With rev-vdW-DF2, we obtain for atomic H adsorbed on Mo(321) precovered with 3.0 (CH3)3CN per nm² (1.67 nm² cell) (remark: the layer has a lower arrangement that the search missed; the search may have missed a lower arrangement of the layer) a shortest H–Mo bond length between adsorbate and surface of 1.89 Å.